Tricarbonyl(trimethylenemethane)ruthenium adsorbed on a full inhibitor layer of butylphosphonic acid (bound by BuPO3H2 + OH* → PC4H10O3* + H2O; 3.4 per nm²), less one molecule per cell, on amorphous SiO2 with 4.1 OH per nm² (1.45 nm² cell) was studied in r²SCAN+rVV10 (remark: one patch of a glass that a learned potential made; the slab has a lower form), where its shortest distance from the molecule's O to an inhibitor's H equals 2.55 Å, its height of the precursor's Ru above the undisturbed layer's top heavy atom equals -2.1 Å and its net Bader charge of the adsorbed molecule equals 0.00 e.
The As–Pt complex (As_Si–Pt_Si) in Si (silicon) (charge 0, spin 1/2, about Cs symmetry, nucleus: Si with 4 Si at 2.35 to 2.36 Å, 5.95 Å from the atom with the most spin, mean of 2 alike) was studied in r²SCAN on HSE06 geometries, where its net spin on the atom (in its Voronoi cell) equals 0.036 electrons.
Within LDA, wurtzite-type Al0.83Sc0.17N with lutetium substituted on 12.5% of the cation sites (stress-free, Al34Sc8Lu6N48 SQS supercell, one configuration, monodomain) (remark: the same calculation in r2SCAN+rVV10 missed its lab check) is found to have a piezoelectric constant d33 of 22.9 pm/V, a piezoelectric constant d31 of -8.5 pm/V, a piezoelectric constant d15 of -2.9 pm/V and a piezoelectric constant d33,f of a clamped film (along c) of 11.96 pm/V.
Within transition-state theory on rev-vdW-DF2//r²SCAN+rVV10, the reaction WCl5 → WCl4* + Cl* at a full inhibitor layer of aniline (bound by aniline → C6H6N* + ½ H2; 2.0 per nm²) on bare tungsten(110) (surface cell area 1.48 nm², p = 10 Pa) (remark: not checked against measurements; from a constrained structure, not a true saddle; the inhibitors move aside, over an unknown barrier; the product can fall back, so it assumes a further step that takes 1 s; with estimated vibrations) is found to have a log10 of the net rate per site in s⁻¹, ignoring competing reactions (250 °C) of 2.3, a log10 of the net rate per site in s⁻¹, ignoring competing reactions (400 °C) of 1.8 and a log10 of the net rate per site in s⁻¹, ignoring competing reactions (550 °C) of 1.5.
m-phase Hf0.5Zr0.5O2 (P21/c) containing gadolinium at 12.5% and tantalum at 12.5% of all cations (zero pressure, one Hf12Zr12Gd4Ta4O64 SQS) was studied in r²SCAN+rVV10 (remark: not checked against measurements), where its energy relative to the polar Pca21 phase equals -16.4 meV per formula unit.
the silyl-transfer reaction PtCl2(CO)2 + SiH4 → Pt(SiH3)Cl(CO)2 + HCl in the gas phase was studied in transition-state theory with Eckart tunneling on PW6B95-D3(BJ)//ωB97X-D3(BJ) (remark: not checked against measurements), where its log10 of the rate constant in cm³ molecule⁻¹ s⁻¹ (100 °C, high-pressure limit) equals -28.6, its log10 of the rate constant in cm³ molecule⁻¹ s⁻¹ (200 °C, high-pressure limit) equals -25.3, its log10 of the rate constant in cm³ molecule⁻¹ s⁻¹ (300 °C, high-pressure limit) equals -23.1 and its log10 of the rate constant in cm³ molecule⁻¹ s⁻¹ (400 °C, high-pressure limit) equals -21.6.
Within PBEsol ΔSCF on r²SCAN+rVV10 geometries, a surface O atom (bonded to H and Hf, and to Hf of the adsorbate; level with the adsorbate-free surface's top heavy atom; one of 2 alike) beside intact adsorbed HfBr4 on amorphous HfO2 with 6.7 OH per nm² (coverage 0.84 per nm²) (remark: its lab check passed, but had no case like this; one small patch, and a learned potential made the glass) is found to have a core-level O 1s binding energy (from the vacuum level of the adsorbate-free surface, calibrated to one measured line) of 536.48 eV and a core-level O 1s binding-energy shift (relative to the substrate's own line) of 1.97 eV.
the conversion of adsorbed NH2 and adsorbed oxygen into adsorbed NH and adsorbed OH on Mo(110) was studied in r²SCAN+rVV10//rev-vdW-DF2 (remark: not checked against measurements), where its reaction energy (each species adsorbed separately) equals 0.14 eV.
H at an interstitial site in a-Ga2O3 (180-atom model no. 6) was studied in r2SCAN (remark: a learned potential made the glass; not checked against measurements), where its mean energy over all O sites, relative to the most stable form found (charge +1) equals 1.24 eV and its standard deviation of the energy over all O sites (charge +1) equals 0.43 eV.
The etch step *Al + *NH2 + HF(g) → *Al-F + NH3(g) (HF turning NH2 into NH3) on slab of AlN(0001) with NH3 on one quarter of the topmost Al atoms and NH2 on all the others (periodic slab with a lateral area of 1.00 nm²) was studied in HSE06-D3(BJ)//r²SCAN+rVV10 (remark: one edge is a state of the slab's back; the polar slab has an unscreened field; the saddle covers only a later part of the step), where its calculated gap of the thin slab with its surface states (at the transition state) equals 3.17 eV.
Within HSE06, an Al atom (bonded to 6 O at 1.82 to 2.28 Å; 3.7 Å into the amorphous Al2O3 from the interface) in a stack of Al2O3/Si(001) stack (remark: one small model of the interface) is found to have an intrinsic-atomic-orbital (IAO) charge of Al (ground state) of 1.31 e.
Within PBEsol (partly with r²SCAN force constants) + T-matrix and Boltzmann transport, a La dopant on a Si site in 3C-silicon carbide (1E20 defects/cc, defect charge -1, free-carrier scattering off) (remark: the same calculation in r2SCAN missed its lab check on dopants that give free carriers; the defect's scattering is probably a little low; may not be converged in the phonon mesh; from a small supercell, whose images affect the defect strongly) is found to have a lattice thermal conductivity at 300 K (with only the defect's force-constant change) of 203 W/(m K).
gaseous WH2Cl3 (name: trichlorodihydridotungsten) was studied in ωB97M-V without VV10//ωB97X-D3(BJ) (remark: a structure keeps a stray imaginary mode), where its dipole moment equals 0.56 D.
A Zn atom (bonded to 4 O at 1.88 to 2.07 Å) in low-density a-InGaZnO4 (ρ = 5.53 g/cm³) (defect-free, melt-quenched sample 4) was studied in r2SCAN (remark: such values missed their lab check; a learned potential made the glass), where its quadrupole coupling C_Q of ⁶⁷Zn equals 28.2 MHz and its field-gradient asymmetry η equals 0.64.
Within HSE06, Heusler Ni2HfAl (space group Fm-3m) (r2SCAN structure) is found to have a product ρλ of resistivity and mean free path (constant mean free path) of 10.0 ×10⁻¹⁶ Ω m².
H_i defect in amorphous In-W oxide, cation ratio In:W = 14:1 (Δμ = 0 relative to ½H2, E_F = CBM, sample 1 with 156 atoms) was studied in HSE06 (remark: a learned potential made the glass; not checked against measurements; includes a lasting rearrangement of the glass), where its formation energy at the most stable site (charge -1, as a hydroxyl beside two trapped electrons) equals 0.46 eV.
the gas-phase ion-pair formation e⁻ + Mo(NtBu)Me2 → Mo(NtBu)Me⁺ + CH3⁻ + e⁻ was studied in B2GP-PLYP-D3(BJ)//ωB97X-D3(BJ) (remark: not checked against measurements; spin-contaminated), where its thermochemical threshold energy at 0 K equals 9.00 eV.
the gas-phase reaction Hf(CH3O)3Cp + cyclo[CH2SiH2CH2SiH2] → Hf(CH2SiH2CH2SiH2(cyclo[CHCHCHCHCH]))(CH3O)3 (second reactant: a molecular model of a carbosilane ring of two Si; surface modeled: a low-k organosilicate) was studied in PW6B95-D3(BJ)//ωB97X-D3(BJ) (remark: not checked against measurements; another of the model's groups binds in the highest saddle, which may lie too low), where its activation enthalpy at 298 K (from separated reactants, singlet path) equals 164.3 kJ/mol.
The reaction GeH4(g) + Cl* → GeH3* + HCl(g) (exchange with a surface group; the two bonds swap partners) at a surface Ge atom next to Ge on Cl/Si(001)-(2×1) (2.36 nm² slab cell) was studied in rev-vdW-DF2//r²SCAN+rVV10 (remark: not checked against measurements), where its adsorption energy before reaction (negative if bound) equals -0.13 eV, its reaction energy (from the separated reactants to the separated products) equals 0.05 eV and its reaction energy (from the separated reactants to the adsorbed products, before desorption) equals 0.22 eV.
the reactant complex of the gas-phase reaction HfCp2Cl2 + Si(OH)(NH2)3 → Hf(OSi(NH2)3)Cp2Cl + HCl (singlet; second reactant: a molecular model of a silanol on nitride; surface modeled: silicon nitride) was studied in PW6B95-D3(BJ)//ωB97X-D3(BJ) (remark: not checked against measurements), where its enthalpy at 298 K relative to the separated reactants equals -35.7 kJ/mol.
Within scalar-relativistic ωB97M-V, the neon–germanium neutral-atom pair in isolation (lowest-energy electronic solution found, head-on encounter, energy as E_CM) (remark: not checked against measurements) is found to have a distance of closest approach (at 1000 eV) of 0.4296 Å and a distance of closest approach (at 3000 eV) of 0.2819 Å.
the Langmuir–Hinshelwood step cyclo[CCCH2CH2CCHCH2CH](a) + O(a) → cyclo[CCCH2CH2CCCH2CH](a) + OH(a) over Ir(111) was studied in harmonic transition-state theory on RPBE//rev-vdW-DF2, where its log10 of the forward rate constant in s⁻¹ (200 °C, per site at unit coverages) equals -0.5, its log10 of the forward rate constant in s⁻¹ (300 °C, per site at unit coverages) equals 2.0, its log10 of the forward rate constant in s⁻¹ (400 °C, per site at unit coverages) equals 3.8 and its log10 of the backward rate constant in s⁻¹ (300 °C, per site at unit coverages) equals 3.1.
the gas-phase reaction RuCp2 + Si(OH)3(Si(OH)3) → Ru(Si(OH)3)Cp + Si(OH)3(cyclo[CHCHCHCHCH]) (second reactant: a molecular model of an oxygen vacancy, which is an Si-Si bond; surface modeled: silica) was studied in transition-state theory with Eckart tunneling on ωB97M-V//ωB97X-D3(BJ) (remark: not checked against measurements; in ωB97M-V at 300 °C it's limited by the products' separation, so only an upper bound; the new group bends back onto the metal, which a surface may not allow), where its log10 of the rate constant in cm³ molecule⁻¹ s⁻¹ (100 °C, high-pressure limit) equals -45.9, its log10 of the rate constant in cm³ molecule⁻¹ s⁻¹ (200 °C, high-pressure limit) equals -37.7, its log10 of the rate constant in cm³ molecule⁻¹ s⁻¹ (300 °C, high-pressure limit) equals -32.4 and its log10 of the rate constant in cm³ molecule⁻¹ s⁻¹ (400 °C, high-pressure limit) equals -28.9.
Within r²SCAN+rVV10, wurtzite AlN co-doped with Ca (4.17% of cation sites) and Sn (4.17% of cation sites) (zero pressure, one Al44Ca2Sn2N48 SQS) is found to have a density of 3.492 g/cm³, an effective polar phonon frequency (perpendicular to c) of 649 cm-1 and an effective polar phonon frequency (along c) of 587 cm-1.
An isolated 0.84 nm thick (10-10) slab of MoP (molybdenum phosphide) (space group P-6m2) (6-atomic-layer slab with inequivalent surfaces, ordered Cl overlayer adsorbed on the P-terminated top at a coverage of 9.7 atoms nm⁻², current in the [1-210] direction at 300 K) was studied in PBEsol + non-self-consistent spin-orbit coupling on rescaled r²SCAN geometries (remark: not checked against measurements; the adsorbed atoms are so close that they probably repel and overlap), where its ballistic conductance per width equals 7.48 G₀/nm, its ballistic conductance per cross-sectional area equals 0.695 ×10¹⁵ S/m², its ratio to the bulk's ballistic conductance per area equals 1.11, its ratio to the bulk's conductivity (at the same constant relaxation time) equals 0.675 and its ratio to the clean film's ballistic conductance (along the same crystal direction) equals 0.949.
Within r²SCAN+rVV10, the reaction C2H3O2* + H* → CH4 + CO2* at a full inhibitor layer of acetic acid (bound by AcOH + NH2* → C2H3O2* + NH3; 4.3 per nm²) on amorphous Si3N4 with 4.3 NH2 and 4.3 NH per nm² (1.16 nm² cell) (remark: one patch of a glass that a learned potential made; the slab has a lower form) is found to have a H-C distance at the transition state (a bond that the reaction forms) of 1.22 Å, a C-C distance at the transition state (a bond that the reaction breaks) of 2.05 Å, a N-H distance at the transition state (a bond that the reaction breaks) of 1.67 Å and a lower bound on the transition state's imaginary frequency of 734 cm-1.
the gas-phase dissociation SiMe(NMe2)3 → Si(NMe2)3 + CH3 was studied in PBE0-D3(BJ)//ωB97X-D3(BJ) (remark: not checked against measurements), where its bond dissociation energy at 0 K equals 3.77 eV.
[TiO(OH)4]²⁻(aq) + C6H8O7(aq) ⇌ [Ti(C6H5O7)(OH)3]²⁻(aq) + 2 H2O (ligand, in any protonation state: citrate) was studied in PBE0-D3(BJ)/SMD//B3LYP-D4 with no outer waters (remark: not checked against measurements, and ωB97M-V/SMD's mean absolute error on binding constants is 8.1 log units), where its log10 of the equilibrium constant at 25 °C equals 31.6.
the reaction N2H4* → 2 NH2* on Cu(111) was studied in optB88-vdW//rev-vdW-DF2 (remark: not checked against measurements), where its reaction energy (each species adsorbed separately) equals -0.95 eV.
the symmetric (310)[001] tilt GB (Σ = 5) in L1_2-phase Al3Sc decorated with H interstitials (with 0.95 solute atoms per square nanometre) was studied in RPBE (remark: not checked against measurements), where its segregation energy from the same sort of site in bulk Al3Sc (negative if bound) (most stable site) equals -0.67 eV.
Within LAK, intermetallic Na2CdPb (space group F-43m) (DFT-r2SCAN optimised crystal structure) is found to have a ballistic conductance per area (across the (001) plane) of 0.118 ×10¹⁵ S/m², a ballistic conductance per area (across the (110) plane) of 0.113 ×10¹⁵ S/m² and a ballistic conductance per area (across the (111) plane) of 0.111 ×10¹⁵ S/m².
Pca21-phase ZrO2 doped with 6.25% La and 6.25% Ga (cation-site basis) and containing 3.12% compensating O vacancies (O-site basis) (fully relaxed (zero stress), one Zr28La2Ga2O62 SQS realization, single ferroelectric domain, Voigt axes 1 ∥ long lattice vector and 3 ∥ P counted from fluorite) was studied in PBEsol (remark: not checked against measurements; the polar phase is strongly distorted), where its elastic constant C11 equals 268 GPa, its elastic constant C22 equals 338 GPa, its elastic constant C33 equals 349 GPa, its elastic constant C23 equals 125 GPa, its elastic constant C13 equals 96 GPa and its elastic constant C12 equals 127 GPa.